{"formula": "CsNa2AuS2", "sg": "Pnnm, No. 58", "xc": "HSE06", "calculated band gap [eV]": 3.23}
{"formula": "C28P20S9", "sg": "P3, No. 143", "case": "no spin", "xc": "r2SCAN+rVV10", "calculated band gap [eV]": 0.00}
{"formula": "Rb2PbO3", "sg": "Cmc2_1, No. 36", "xc": "DD-r2SCANH with spin-orbit coupling", "calculated band gap [eV]": 3.96}
{"formula": "LuAuO2", "sg": "R-3m, No. 166", "xc": "HSE06", "calculated band gap [eV]": 3.54}